{"formula": "TiSiC2", "sg": "R3m, #160", "case": "+0.5% uniaxial deformation along [0001]", "xc": "rSCAN", "average volume per atom [A^3/atom]": 11.7}
{"formula": "LaCN2Br", "sg": "P21/m", "xc": "r2SCAN meta-GGA", "ε(0)": 14.2}
{"formula": "NbVN2", "sg": "Imm2, #44", "case": "-1.2% uniaxial deformation along [001]", "xc": "r2SCAN meta-GGA", "average volume per atom [A^3/atom]": 9.7}
{"formula": "PbSn2Se2Te", "sg": "P3m1, #156", "xc": "DFT (PBEsol)", "formation energy [eV per atom]": -0.42}
{"formula": "Cd2PtAg", "sg": "P4/mmm, #123", "xc": "DFT (PBEsol)", "average volume per atom [A^3/atom]": 17.3}
{"formula": "PbSiC", "sg": "Imm2", "xc": "DFT (PBEsol)", "average volume per atom [A^3/atom]": 18.6}
{"formula": "Ru2Co2Ni", "sg": "P2/m, #10", "case": "-1% equibiaxial strain in (001)", "xc": "r2SCAN meta-GGA", "remark": "without LO-TO splitting", "highest optical phonon frequency at Γ [1/cm]": 281}
{"formula": "BaSnS2", "sg": "Pm, #6", "xc": "AM05", "formation energy [eV per atom]": -1.26}
{"formula": "AgHg2InSe3S", "sg": "Cm", "xc": "HSE06 hybrid DFT", "formation energy [eV per atom]": -0.42}
{"formula": "KBa2PO", "sg": "P4/mmm", "xc": "mTASK", "directionally averaged hole effective mass (harmonic mean) [m_e]": 0.357}
{"formula": "Sr2AgO2Br", "sg": "R-3m, #166", "xc": "DFT (PBEsol)", "remark": "without LO-TO splitting", "highest optical phonon frequency at Γ [1/cm]": 543}
{"formula": "aluminum monoselenide", "sg": "R3m, #160", "xc": "r²SCAN+D3(BJ)", "average volume per atom [A^3/atom]": 24.9}
{"formula": "Ag2BrCl", "sg": "Cmmm", "xc": "HSE06 hybrid DFT", "calculated Eg (direct) [eV]": 2.489}
{"formula": "InAl2N3", "sg": "P3m1, #156", "case": "at 4.5 GPa", "xc": "DSH", "calculated Eg (direct) [eV]": 2.768}
{"formula": "K4SiGeP4", "sg": "I222", "case": "+1% uniaxial strain along [001]", "xc": "HSE06 hybrid DFT", "calculated Eg (direct) [eV]": 2.284}
{"formula": "KRuO3", "sg": "P21/m", "xc": "DFT (PBEsol)", "N(E) within ~0.2 eV of EF [states/eV per atom]": 0.593, "spin polarization around the Fermi energy [%]": 4.51, "largest local spin magnetic moment μ_spin [μ_B]": 0.266}
{"formula": "ordered LiSn0.5Ge0.5SeS", "sg": "Fmm2, #42", "xc": "DFT (PBEsol)", "formation energy [eV per atom]": -0.74}
{"formula": "LuCo2Ge2", "sg": "I4/mmm, #139", "xc": "PBEsol+U", "N(E) within ~0.2 eV of EF [states/eV per atom]": 0.604}
{"formula": "CoPd5", "sg": "P-62m, #189", "xc": "HSE03", "average volume per atom [A^3/atom]": 14.7}
{"formula": "CsK2InCl6", "sg": "R3, #146", "case": "-1% equibiaxial strain in (0001)", "xc": "HSE06 hybrid DFT", "calculated Eg (direct) [eV]": 5.386}
{"formula": "ordered In0.8Al0.2P0.8As0.2", "sg": "I-4m2, #119", "xc": "DFT (PBEsol)", "remark": "without LO-TO splitting", "highest optical phonon frequency at Γ [1/cm]": 400}
{"formula": "HfNbAg", "sg": "P4/nmm", "xc": "MACE-MPA-0 (machine-learned potential)", "bulk modulus B [GPa]": 122}
{"formula": "CuNiGe3O8", "sg": "Cm, #8", "xc": "BEEF-vdW", "net magnetic moment μ [μB per atom]": 0.23}
{"formula": "GaAl3N3P", "sg": "Amm2, #38", "case": "-0.5% uniaxial deformation along [010]", "xc": "r2SCAN meta-GGA", "distance from P to its farthest first-shell neighbor [Å]": 2.217, "avg. transverse strain εT [%]": 0.129}